First-principles data

C6H6In2I2Se4 (P-1), at 1 GPa by rVV10 -> calculated smallest direct gap 1.987 eV
Ag3HfF7 (Cm), +2.4% uniaxial strain along [100] by DFT (LDA) -> calculated smallest direct gap 1.454 eV
NpAlGa (P6/mmm) by HISS -> calculated VBM–CBM gap 0.00 eV
AlPt$_{2}$Mn (Cmmm), +3% biaxial strain in the (010) plane, other dimensions held by DFT-HSE06 (remark: not the ground state) -> net spin moment 1.16 μB per atom